First-principles data

| formula | space group | case | method | remark | electron affinity [eV] |
|---|---|---|---|---|---|
| MoSSe | Cm | sheet, 3 layers | r2SCAN+rVV10 | doubtful | 4.34 |